DFT results

| Formula | Space group | System | Theory | Isotropic on-site force constant of S [eV/Å²] |
|---|---|---|---|---|
| zinc-blende InP | F-43m | S on P's site, charge +1 | DFT (r2SCAN) | 6.5 |